Simulation summary

- CuCs3F6 [P-1, No. 2], external pressure of 2 GPa: LDA+U magnetic moment 0.20 μB per atom
- Co2Pt [Cmcm, No. 63]: PBEsol magnetic moment 1.28 μB per atom